Relaxed structures from a DFT study of one Ne atom in amorphous LaAlO3

They can include metastable forms, forms that only their symmetry keeps from distorting, and reference structures, such as a clean host or a free molecule. Many lattices were held, and may come from another functional. Learned potentials proposed many of the starting structures, and made any amorphous part.

A cell of the film with one added Ne (21 Al, 21 La, 1 Ne and 63 O atoms), relaxed in r2SCAN+rVV10:
106
Lattice="12.098 -0.072 0.1081 -0.0784 11.0213 -0.0475 0.1038 -0.0461 11.2442" pbc="T T T"
O 0.076 4.028 0.103
O 2.625 10.632 0.059
La 1.332 6.096 0.201
O 8.599 4.941 0.317
La 2.679 2.011 0.436
O 3.38 4.545 0.491
O 6.426 9.021 0.457
La 9.474 7.27 0.861
Al 4.592 5.727 1.088
O 8.638 -0.006 1.169
O 6.463 2.138 1.198
La 0.298 10.074 1.309
La 4.186 9.492 1.491
Al 7.369 9.769 1.694
O 3.529 6.923 1.823
O 1.103 1.674 2.186
La 11.62 3.224 2.184
La 7.613 3.848 2.198
O 3.997 1.181 2.338
O 5.681 5.225 2.37
Al 5.712 1.344 2.548
O 11.347 8.012 2.487
O 6.116 10.661 2.53
O 0.663 5.419 2.589
O 8.085 8.478 2.646
Al 9.344 0.602 2.736
O 9.446 2.344 2.9
O 2.188 9.799 2.869
O 10.756 10.769 2.854
O 10.056 5.618 3.03
Al 11.612 6.513 3.329
La 2.794 5.396 3.709
La 6.474 6.926 3.929
O 4.625 8.747 3.898
O 6.428 2.057 3.997
Al 2.892 8.777 4.104
O 8.474 0.053 4.185
La 2.315 1.008 4.168
O 7.775 4.565 4.437
O 1.842 7.412 4.368
La 9.849 9.103 4.392
Al 9.267 5.456 4.616
O 2.777 3.289 4.655
O 4.67 5.675 5.123
O 11.541 6.985 5.084
La 5.895 10.489 5.078
O 8.758 7.039 5.169
La 8.724 2.211 5.383
Al 0.766 8.325 5.538
La 5.027 3.25 5.582
O 10.348 4.501 5.649
O 2.32 9.493 5.625
O 4.321 0.976 5.654
O 11.716 9.585 5.753
O 0.671 1.291 5.958
O 6.295 7.628 6.072
O 1.044 5.292 6.378
Al 11.426 5.719 6.353
Al 5.095 6.502 6.634
O 9.904 0.51 6.676
Al 11.645 0.055 6.753
O 7.164 2.691 7.035
O 4.588 9.652 6.969
Al 3.012 8.823 7.141
La 1.317 3.106 7.175
O 1.183 7.846 7.213
O 7.302 10.286 7.154
O 3.544 7.047 7.273
O 3.623 3.151 7.525
O 5.838 5.176 7.548
Al 1.934 6.294 7.548
La 8.23 7.251 7.623
O 10.888 6.274 7.905
O 9.629 8.991 7.915
Al 8.919 10.592 7.855
Al 7.121 4.074 8.061
Al 5.929 9.623 8.081
La 3.663 0.782 8.239
O 11.802 10.825 8.438
O 8.436 5.06 8.64
O 2.514 9.654 8.593
O 11.492 2.666 8.664
O 6.199 8.055 8.707
O 1.975 5.43 9.05
La 11.628 8.38 9.1
O 5.469 10.833 9.234
O 1.732 1.703 9.413
La 4.23 4.381 9.409
Al 12.102 1.229 9.533
O 8.855 0.217 9.557
La 10.671 4.586 9.66
O 6.673 3.788 9.762
O 4.475 2.159 10.037
Al 2.762 9.166 10.224
La 6.725 1.424 10.261
Al 7.501 5.372 10.346
O 7.926 7.11 10.29
Al 6.074 7.802 10.444
O 4.234 8.28 10.6
O 11.303 6.505 10.737
O 1.31 8.352 10.794
O 5.763 6.018 10.917
Al 9.781 10.805 10.901
O 11.334 0.779 11.084
Ne 9.298 2.452 11.097
O 10.438 9.205 11.079

A cell of the film with one added Ne (21 Al, 21 La, 1 Ne and 63 O atoms), relaxed in r2SCAN+rVV10:
106
Lattice="12.098 -0.072 0.1081 -0.0784 11.0213 -0.0475 0.1038 -0.0461 11.2442" pbc="T T T"
O 0.11 4.056 0.058
O 2.657 10.623 0.07
O 8.655 4.79 0.222
La 1.347 6.103 0.199
La 2.719 2.01 0.457
O 3.387 4.542 0.505
O 6.424 8.992 0.482
La 9.493 7.278 0.856
Al 4.61 5.717 1.089
O 8.62 0.002 1.182
O 6.443 2.137 1.208
La 0.311 10.072 1.316
La 4.192 9.47 1.498
Al 7.368 9.763 1.702
O 3.554 6.91 1.844
La 11.603 3.182 2.094
O 1.094 1.648 2.164
La 7.642 3.834 2.174
O 5.738 5.228 2.34
O 3.997 1.189 2.38
O 11.363 8.01 2.483
O 6.112 10.652 2.538
Al 5.715 1.336 2.566
O 0.642 5.395 2.578
O 8.105 8.477 2.644
Al 9.345 0.594 2.741
O 10.759 10.765 2.847
O 9.449 2.335 2.905
O 2.183 9.784 2.869
O 10.034 5.636 3.008
Al 11.605 6.503 3.32
La 2.755 5.381 3.712
La 6.472 6.919 3.911
O 4.619 8.744 3.906
O 6.446 2.047 4.006
Al 2.887 8.765 4.107
O 8.483 0.043 4.193
La 2.297 0.988 4.176
O 7.773 4.569 4.413
O 1.829 7.407 4.37
La 9.854 9.096 4.389
Al 9.26 5.459 4.603
O 2.728 3.281 4.687
O 4.656 5.671 5.088
O 11.529 6.989 5.075
La 5.884 10.473 5.093
O 8.746 7.041 5.16
La 8.706 2.211 5.365
Al 0.754 8.33 5.541
O 4.307 0.966 5.643
La 5.017 3.24 5.565
O 10.34 4.512 5.639
O 2.316 9.494 5.622
O 11.705 9.592 5.778
O 0.665 1.274 5.967
O 6.276 7.631 6.06
Al 11.418 5.724 6.35
O 1.041 5.309 6.367
Al 5.068 6.504 6.596
O 9.887 0.531 6.719
Al 11.628 0.065 6.783
O 7.115 2.733 6.967
O 4.586 9.657 6.999
La 1.353 3.115 7.119
Al 3.005 8.835 7.144
O 3.53 7.061 7.247
O 1.17 7.858 7.217
O 7.297 10.271 7.151
O 3.646 3.139 7.528
O 5.792 5.193 7.529
Al 1.925 6.308 7.544
La 8.225 7.257 7.596
O 10.889 6.285 7.903
O 9.647 8.98 7.896
Al 8.908 10.564 7.865
Al 7.082 4.101 8.015
Al 5.933 9.628 8.106
La 3.663 0.788 8.27
O 11.78 10.863 8.478
O 11.598 2.729 8.629
O 8.4 5.091 8.594
O 2.502 9.653 8.602
O 6.247 8.069 8.736
Ne 9.066 2.481 8.847
O 1.989 5.457 9.049
La 11.636 8.401 9.105
O 5.479 10.846 9.252
La 4.226 4.386 9.41
Al 12.109 1.289 9.546
O 1.752 1.681 9.471
O 8.795 0.113 9.587
O 6.656 3.782 9.714
La 10.691 4.601 9.655
O 4.488 2.161 10.05
Al 2.776 9.162 10.229
La 6.739 1.438 10.281
Al 7.523 5.331 10.318
O 7.95 7.071 10.349
Al 6.09 7.779 10.46
O 4.241 8.259 10.598
O 11.308 6.53 10.737
O 1.32 8.358 10.806
O 5.771 5.993 10.903
Al 9.767 10.84 10.919
O 11.221 0.944 11.073
O 10.489 9.262 11.113

A cell of the film with one added Ne (21 Al, 21 La, 1 Ne and 63 O atoms), relaxed in r2SCAN+rVV10:
106
Lattice="12.098 -0.072 0.1081 -0.0784 11.0213 -0.0475 0.1038 -0.0461 11.2442" pbc="T T T"
O 0.117 4.019 0.022
O 2.628 10.6 0.047
O 8.66 4.746 0.17
La 1.326 6.058 0.176
La 2.718 1.964 0.432
O 6.438 8.987 0.445
O 3.426 4.576 0.482
La 9.467 7.241 0.828
Al 4.65 5.782 1.041
O 8.633 0.011 1.158
O 6.427 2.136 1.22
La 0.301 10.029 1.291
La 4.2 9.488 1.504
Al 7.4 9.745 1.656
O 3.606 6.876 1.942
La 11.605 3.136 2.055
O 6.03 5.457 2.101
O 1.134 1.665 2.174
La 7.693 3.823 2.152
O 4.021 1.035 2.354
O 11.334 7.985 2.454
O 6.161 10.604 2.528
Al 5.74 1.27 2.558
O 0.599 5.377 2.555
O 8.145 8.476 2.605
Al 9.359 0.577 2.731
Ne 4.452 3.568 2.767
O 10.779 10.757 2.832
O 9.469 2.313 2.901
O 2.16 9.752 2.852
O 9.984 5.608 2.984
Al 11.549 6.476 3.29
La 2.636 5.363 3.803
La 6.461 6.964 3.852
O 4.617 8.776 3.91
O 6.414 1.967 4.034
Al 2.885 8.754 4.093
O 8.504 0.027 4.184
La 2.288 0.949 4.189
O 7.758 4.511 4.413
O 1.82 7.41 4.379
La 9.855 9.081 4.366
Al 9.225 5.433 4.593
O 2.658 3.245 4.768
O 4.671 5.611 5.007
O 11.521 6.971 5.045
O 8.737 7.028 5.136
La 5.89 10.49 5.086
La 8.72 2.188 5.37
Al 0.747 8.32 5.539
La 5.005 3.197 5.602
O 10.334 4.494 5.61
O 2.312 9.485 5.614
O 4.28 0.949 5.662
O 11.69 9.565 5.785
O 0.686 1.231 5.991
O 6.27 7.588 6.049
O 1.038 5.298 6.323
Al 11.406 5.709 6.32
Al 5.07 6.439 6.532
O 9.903 0.508 6.694
Al 11.632 0.036 6.793
O 7.137 2.656 6.999
O 4.594 9.642 6.981
La 1.334 3.096 7.121
Al 3.023 8.807 7.121
O 7.3 10.289 7.142
O 3.531 7.017 7.18
O 1.167 7.838 7.208
O 3.625 3.105 7.533
O 5.786 5.121 7.472
Al 1.921 6.287 7.516
La 8.213 7.244 7.576
O 10.874 6.262 7.874
O 9.606 8.986 7.943
Al 8.909 10.593 7.862
Al 7.09 4.053 8.002
Al 5.939 9.635 8.088
La 3.648 0.758 8.265
O 11.778 10.822 8.488
O 11.504 2.666 8.609
O 8.394 5.057 8.568
O 2.525 9.605 8.593
O 6.258 8.082 8.717
O 1.981 5.428 9.014
La 11.612 8.363 9.093
O 5.482 10.84 9.244
O 1.727 1.684 9.45
La 4.221 4.372 9.4
Al 12.088 1.264 9.539
O 8.845 0.247 9.556
La 10.641 4.549 9.624
O 6.653 3.755 9.7
O 4.476 2.14 10.049
Al 2.767 9.123 10.226
La 6.744 1.438 10.272
Al 7.501 5.31 10.297
O 7.947 7.043 10.326
Al 6.088 7.775 10.428
O 4.234 8.237 10.622
O 11.292 6.486 10.714
O 5.732 5.995 10.773
O 1.308 8.317 10.794
Al 9.78 10.853 10.897
O 11.261 0.915 11.099
O 10.455 9.25 11.082

A cell of the film with one added Ne (21 Al, 21 La, 1 Ne and 63 O atoms), relaxed in r2SCAN+rVV10:
106
Lattice="12.098 -0.072 0.1081 -0.0784 11.0213 -0.0475 0.1038 -0.0461 11.2442" pbc="T T T"
O 0.088 4.034 0.073
Ne 5.1 0.117 0.162
O 8.616 4.789 0.225
La 1.313 6.074 0.201
O 2.549 10.585 0.167
La 2.699 2.01 0.439
O 3.374 4.524 0.486
O 6.41 8.892 0.577
La 9.453 7.306 0.871
Al 4.596 5.682 1.089
O 8.589 -0.006 1.179
O 6.494 2.149 1.181
La 0.29 10.088 1.345
La 4.115 9.272 1.581
Al 7.322 9.776 1.745
O 3.512 6.872 1.82
La 11.597 3.188 2.126
O 1.08 1.656 2.17
La 7.636 3.844 2.203
O 5.728 5.242 2.349
O 3.975 1.374 2.411
Al 5.703 1.381 2.537
O 11.317 8.031 2.504
O 6.032 10.667 2.539
O 0.61 5.425 2.594
Al 9.317 0.61 2.732
O 8.077 8.519 2.718
O 9.444 2.349 2.907
O 2.182 9.803 2.946
O 10.734 10.79 2.868
O 9.992 5.646 3.026
Al 11.558 6.52 3.332
La 2.717 5.407 3.755
La 6.494 6.918 3.946
O 6.453 2.079 3.983
O 4.601 8.716 3.956
O 8.442 0.073 4.179
La 2.306 1.046 4.168
Al 2.879 8.818 4.216
O 1.845 7.439 4.439
La 9.829 9.138 4.427
O 7.757 4.578 4.467
Al 9.249 5.465 4.635
O 2.715 3.319 4.715
O 4.641 5.686 5.091
O 11.526 6.996 5.092
La 5.904 10.508 5.053
O 8.753 7.05 5.195
La 8.728 2.222 5.385
La 5.02 3.264 5.547
O 4.332 0.994 5.637
O 10.347 4.509 5.644
Al 0.742 8.337 5.588
O 2.294 9.536 5.706
O 11.7 9.596 5.792
O 0.685 1.294 5.986
O 6.28 7.624 6.09
O 1.041 5.325 6.371
Al 11.414 5.728 6.362
Al 5.054 6.511 6.598
O 9.919 0.52 6.673
Al 11.659 0.07 6.791
O 7.159 2.71 7.025
O 4.601 9.65 6.968
O 7.385 10.206 7.052
La 1.315 3.131 7.17
Al 3.02 8.848 7.194
O 3.529 7.062 7.287
O 1.169 7.873 7.266
O 3.626 3.169 7.502
O 5.8 5.198 7.506
Al 1.914 6.314 7.562
La 8.223 7.289 7.623
Al 8.944 10.595 7.849
O 10.892 6.277 7.92
Al 7.102 4.131 7.993
O 9.649 8.998 7.965
Al 5.987 9.669 8.024
La 3.694 0.825 8.201
O 11.783 10.849 8.485
O 11.484 2.691 8.643
O 8.423 5.089 8.591
O 2.547 9.7 8.638
O 6.26 8.158 8.769
O 5.717 0.029 9.04
O 1.955 5.436 9.052
La 11.615 8.382 9.137
O 1.724 1.717 9.435
La 4.208 4.397 9.392
O 8.855 0.248 9.545
Al 12.084 1.277 9.554
O 6.633 3.854 9.69
La 10.638 4.575 9.672
O 4.481 2.195 10.019
La 6.841 1.587 10.175
Al 7.502 5.356 10.323
O 7.939 7.08 10.326
Al 2.736 9.184 10.264
Al 6.074 7.794 10.472
O 4.233 8.312 10.602
O 11.257 6.513 10.775
O 1.302 8.322 10.804
O 5.745 6.013 10.906
Al 9.755 10.858 10.918
O 11.244 0.912 11.106
O 10.443 9.265 11.115
